Simulation summary

Crystal; System; Theory; Remark; Result
F-substituted hydroxylated α-Al2O3(0001), initially 15.3 bridging OH per nm², with 5.1 per nm² of them replaced by F; reaction OH(surface) + 1/2 F2(g) → F(surface) + 1/2 O2(g) + 1/2 H2(g), surface unit cell of 1.37 nm²; RPBE//r²SCAN+rVV10; not checked against measurements; average reaction energy from zero to this coverage -1.13 eV
Cl adsorbed on clean Mo(110), coverage 1.2 nm⁻²; reaction 1/2 Cl2(g) → Cl(surface), surface unit cell of 0.84 nm²; RPBE//r²SCAN+rVV10; r2SCAN+rVV10 missed its lab check; average reaction energy from zero to this coverage -2.54 eV
Ir(111), with a quarter layer of O in fcc hollows (2×2), after adsorbing 11.8 Cl per nm²; reaction 1/2 Cl2(g) → Cl(surface), surface unit cell of 1.02 nm²; rev-vdW-DF2//r²SCAN+rVV10; "r2SCAN+rVV10 missed its lab check; a rebuilt layer, which a real surface needn't reach; r2SCAN+rVV10's magnetism here may be an artefact"; "average reaction energy from zero to this coverage -0.98 eV; mean differential reaction energy over the coverage step from 7.9 per nm² to this coverage -0.59 eV"
rearranged form of bare β-Ga2O3(010), after replacing 7.3 O per nm² by S; reaction O(surface) + H2S(g) → S(surface) + H2O(g), surface unit cell of 1.37 nm²; RPBE//r²SCAN+rVV10; "not checked against measurements; a rebuilt layer, which a real surface needn't reach"; "average reaction energy from zero to this coverage -0.68 eV; mean differential reaction energy over the coverage step from 5.1 per nm² to this coverage -0.22 eV"
rearranged form of amorphous Si3N4 with NH2 and NH, after replacing 3.4 NH2 per nm² by Br; reaction NH2(surface) + 1/2 Br2(g) → Br(surface) + 1/2 N2(g) + H2(g), 1.16 nm² cell; r²SCAN+rVV10; "not checked against measurements; a rebuilt layer, which a real surface needn't reach; its edge-sharing tetrahedra may be unusually reactive; one patch of a glass that a learned potential made"; average reaction energy from zero to this coverage 0.16 eV
amorphous HfO2 with 6.7 OH per nm², after replacing 5.0 OH per nm² by Cl; reaction OH(surface) + HCl(g) → Cl(surface) + H2O(g), 1.20 nm² cell; RPBE//r²SCAN+rVV10; "not checked against measurements; a rebuilt layer, which a real surface needn't reach; one patch of a glass that a learned potential made"; "average reaction energy from zero to this coverage -0.23 eV; mean differential reaction energy over the coverage step from 3.3 per nm² to this coverage 0.03 eV"
wurtzite ZnO(0001) hydroxylated with 5.6 bridging OH per nm², after adsorption of 1.8 HCl per nm²; reaction HCl(g) → HCl(surface, split or whole), surface unit cell of 1.08 nm²; (RPA+rSE)@PBEsol//r²SCAN+rVV10; "not checked against measurements; a rebuilt layer, which a real surface needn't reach; the polar slab has an unscreened field"; average reaction energy from zero to this coverage -2.11 eV
I adsorbed on clean Cu(111), coverage 9.1 nm⁻²; reaction 1/2 I2(g) → I(surface), surface unit cell of 0.66 nm²; rev-vdW-DF2//r²SCAN+rVV10; "r2SCAN+rVV10 missed its lab check; a rebuilt layer, which a real surface needn't reach"; "average reaction energy from zero to this coverage -1.14 eV; mean differential reaction energy over the coverage step from 6.1 per nm² to this coverage 0.04 eV"
initially bare AlN(10-10), after adsorbing 4.3 H per nm²; reaction H(g) → H(surface), 0.93 nm² cell; RPBE//r²SCAN+rVV10; not checked against measurements; average reaction energy from zero to this coverage -3.07 eV
initially bare MgO(100) surface at HCl coverage of 0.7 nm⁻²; reaction HCl(g) → HCl(surface, split or whole), surface unit cell of 1.41 nm²; HSE06//r²SCAN+rVV10; not checked against measurements; average reaction energy from zero to this coverage -1.18 eV
N adsorbed on clean Ru(0001), coverage 5.3 nm⁻²; reaction N(g) → N(surface), surface unit cell of 0.76 nm²; RPBE//r²SCAN+rVV10; r2SCAN+rVV10 missed its lab check; average reaction energy from zero to this coverage -5.51 eV
HF-covered rutile TiO2(110) (3.5 HF/nm², initially bare); reaction HF(g) → HF(surface, split or whole), surface unit cell of 1.15 nm²; r²SCAN+rVV10; "not checked against measurements; a rebuilt layer, which a real surface needn't reach; sensitive to the slab's thickness"; "average reaction energy from zero to this coverage -1.63 eV; mean differential reaction energy over the coverage step from 2.6 per nm² to this coverage -1.55 eV"
S adsorbed on clean Ni(111), coverage 4.8 nm⁻²; reaction S(g) → S(surface), surface unit cell of 0.62 nm²; rev-vdW-DF2//r²SCAN+rVV10; "r2SCAN+rVV10 missed its lab check; its electronic state is in doubt"; average reaction energy from zero to this coverage -5.26 eV
Si(111), with one Cl on each top Si atom, after adsorbing 1.7 Cl per nm²; reaction Cl(g) → Cl(surface), 1.15 nm² cell; r²SCAN+rVV10; "this method missed its lab check on metals; a rebuilt layer, which a real surface needn't reach"; average reaction energy from zero to this coverage -1.75 eV
Br adsorbed on clean Al(111), coverage 14.5 nm⁻²; reaction HBr(g) → Br(surface) + 1/2 H2(g), surface unit cell of 0.83 nm²; rev-vdW-DF2//r²SCAN+rVV10; "r2SCAN+rVV10 missed its lab check; a rebuilt layer, which a real surface needn't reach"; average reaction energy from zero to this coverage -1.26 eV
initially bare InP(110), after adsorbing 6.1 HCl per nm²; reaction HCl(g) → HCl(surface, split or whole), 1.47 nm² cell; HSE06//r²SCAN+rVV10; "r2SCAN+rVV10 missed its lab check on metals; a rebuilt layer, which a real surface needn't reach"; "average reaction energy from zero to this coverage -1.07 eV; mean differential reaction energy over the coverage step from 4.1 per nm² to this coverage -0.28 eV"